Computed values

[r²SCAN+D4] WXeOF6 (space group P1): formation energy from the elements = -2.1 eV per atom